First-principles data

Crystal, System, Method, Remark, Peak total electron-impact ionization cross section [Å²], Electron energy at the peak of the ionization cross section [eV]
gaseous GeF2Br2, name: dibromodifluorogermane, binary-encounter-Bethe (BEB) theory on Hartree-Fock orbitals with an ωB97M-V threshold, not checked against measurements, 11.0, 78
gaseous AlMe2(hfac), name: (hexafluoroacetylacetonato)dimethylaluminium, binary-encounter-Bethe (BEB) theory on Hartree-Fock orbitals with an ωB97M-V threshold, not checked against measurements, 22.5, 97